DFT results

PBEsol with a finer k-mesh on r²SCAN+rVV10 geometries gives a wurtzite-phase AlN(0001) layer between two palladium (111) contacts held at the same potential (8 cation planes thick, fcc Pd strained to fit the film, abrupt single-domain model) (remark: the same calculation in r2SCAN+rVV10 missed its lab check; includes any change in the interface's bonding) a Φ$_{n}$(P away from electrode) − Φ$_{n}$(P toward electrode) of 0.35 eV. PBEsol with a finer k-mesh on r²SCAN+rVV10 geometries gives a ferroelectric o-phase (Pca21) Hf$_{0.5}$Zr$_{0.5}$O$_{2}$ (111) layer between two grounded Ru (0001) contacts (6 cation planes thick, ordered alloy, at +1% biaxial strain, hcp Ru strained to fit the film, abrupt single-domain model, polarization counted from cubic fluorite) (remark: the same calculation in r2SCAN+rVV10 missed its lab check; includes any change in the interface's bonding) a Φ$_{n}$(P away from electrode) − Φ$_{n}$(P toward electrode) of -0.18 eV. PBEsol with a finer k-mesh on r²SCAN+rVV10 geometries predicts that a shorted capacitor of polar (Pca21) ZrO2 (001) between Ir(111) electrodes (8 cation planes thick, fcc Ir strained to fit the film, abrupt single-domain model, polarization counted from cubic fluorite) (remark: the same calculation in r2SCAN+rVV10 missed its lab check; the electrode is strained by up to 6.2%; includes any change in the interface's bonding) has a Φ$_{n}$(P away from electrode) − Φ$_{n}$(P toward electrode) of 0.27 eV. PBEsol with a finer k-mesh on r²SCAN+rVV10 geometries predicts that a shorted capacitor of tetragonal (P4mm) BaTiO3 (001) between SrO-ended SrRuO3(001) electrodes (17 cation planes thick, ending in TiO2, at -2.2% biaxial strain, cubic perovskite SrRuO3 strained to fit the film, abrupt single-domain model) (remark: the same calculation in r2SCAN+rVV10 missed its lab check; sensitive to spin; a band edge is near the Fermi level in r2SCAN+rVV10, so carriers may spill into the film; includes any change in the interface's bonding) has a Φ$_{n}$(P away from electrode) − Φ$_{n}$(P toward electrode) of 1.11 eV. LDA on r²SCAN+rVV10 geometries gives a tetragonal P4mm KNbO$_{3}$(001) ferroelectric capacitor with Au(001) electrodes under short-circuit boundary conditions (17 cation planes thick, ending in NbO2, fcc Au strained to fit the film, abrupt single-domain model) (remark: the same calculation in r2SCAN+rVV10 missed its lab check; sensitive to the k-mesh; carriers spilled into the film in r2SCAN+rVV10, so barriers and fields reflect a pinned band edge, not the interface; includes any change in the interface's bonding) a Φ$_{n}$(P away from electrode) − Φ$_{n}$(P toward electrode) of 0.04 eV. RPBE on r²SCAN+rVV10 geometries gives a tetragonal P4mm PbTiO$_{3}$(001) ferroelectric capacitor with Pt(001) electrodes under short-circuit boundary conditions (17 cation planes thick, ending in PbO, fcc Pt strained to fit the film, single domain, with Ba in place of all the outermost cations at its top interface, at the bottom electrode) (remark: the same calculation in r2SCAN+rVV10 missed its lab check; carriers spilled into the film in r2SCAN+rVV10, so barriers and fields reflect a pinned band edge, not the interface; an interface reacted; includes any change in the interface's bonding) a Φ$_{n}$(P away from electrode) − Φ$_{n}$(P toward electrode) of 0.24 eV. PBEsol on r²SCAN+rVV10 geometries gives a shorted capacitor of wurtzite GaN (0001) between RuAl(110) electrodes (8 cation planes thick, CsCl-type RuAl strained to fit the film, abrupt single-domain model) (remark: the same calculation in r2SCAN+rVV10 missed its lab check; the electrode is strained by up to 7.6%; includes any change in the interface's bonding) a Φ$_{n}$(P away from electrode) − Φ$_{n}$(P toward electrode) of -0.36 eV. r²SCAN+rVV10 gives a ferroelectric o-phase (Pca21) Hf$_{0.5}$Zr$_{0.5}$O$_{2}$ (001) layer between two grounded Re (0001) contacts (8 cation planes thick, ordered alloy, hcp Re strained to fit the film, abrupt single-domain model, polarization counted from cubic fluorite) (remark: this method missed its lab check; the electrode is strained by up to 5.5%; includes any change in the interface's bonding) a Φ$_{n}$(P away from electrode) − Φ$_{n}$(P toward electrode) of -0.60 eV, a change in electron barrier height on polarisation reversal (away from the electrode minus towards it, rescaled to a thick film) of -0.52 eV and a λ$_{eff}$ of -0.042 Å. LDA on r²SCAN+rVV10 geometries gives a ferroelectric o-phase (Pca21) Hf$_{0.5}$Zr$_{0.5}$O$_{2}$ (001) layer between two grounded Ti-terminated TiN (111) contacts (8 cation planes thick, ordered alloy, rock-salt TiN strained to fit the film, abrupt single-domain model, polarization counted from cubic fluorite, with 1/6 O added for each outermost cation at its top interface, at the bottom electrode) (remark: the same calculation in r2SCAN+rVV10 missed its lab check; sensitive to spin; includes any change in the interface's bonding) a Φ$_{n}$(P away from electrode) − Φ$_{n}$(P toward electrode) of 0.25 eV. PBEsol with a finer k-mesh on r²SCAN+rVV10 geometries gives a shorted thin-film capacitor of wurtzite-structured Al$_{0.67}$Sc$_{0.33}$N(0001) with Al-terminated RhAl(001) as top and bottom electrodes (8 cation planes thick, ordered alloy with zigzag chains of the rarer cation, CsCl-type RhAl strained to fit the film, abrupt single-domain model) (remark: the same calculation in r2SCAN+rVV10 missed its lab check; the electrode is strained by up to 5.3%; a band edge may be pinned at the Fermi level; includes any change in the interface's bonding) a Φ$_{n}$(P away from electrode) − Φ$_{n}$(P toward electrode) of -1.00 eV. LDA on r²SCAN+rVV10 geometries predicts that a short-circuited Ru(0001)/wurtzite Al$_{0.67}$Sc$_{0.33}$N(0001)/Ru(0001) capacitor (6 cation planes thick, ordered alloy with zigzag chains of the rarer cation, hcp Ru strained to fit the film, abrupt single-domain model) (remark: the same calculation in r2SCAN+rVV10 missed its lab check; the film is so thin that its interfaces distort its middle; includes any change in the interface's bonding) has a Φ$_{n}$(P away from electrode) − Φ$_{n}$(P toward electrode) of -0.47 eV. LDA on r²SCAN+rVV10 geometries gives a ferroelectric o-phase (Pca21) ZrO$_{2}$ (001) layer between two grounded Ru (0001) contacts (8 cation planes thick, hcp Ru strained to fit the film, abrupt single-domain model, polarization counted from cubic fluorite) (remark: the same calculation in r2SCAN+rVV10 missed its lab check; the electrode is strained by up to 5.5%; includes any change in the interface's bonding) a Φ$_{n}$(P away from electrode) − Φ$_{n}$(P toward electrode) of -0.16 eV.